DFT results

Na5RbS6 (Amm2, #38), +3% (010) biaxial strain, out-of-plane dimension fixed
functional: LDA
mean NN distance: 2.509 Å
min. S–1NN distance: 2.124 Å
d_max from S to its first coordination shell: 2.151 Å

RuCu2Co3 (P3m1)
functional: PBE
formation energy: 0.12 eV/atom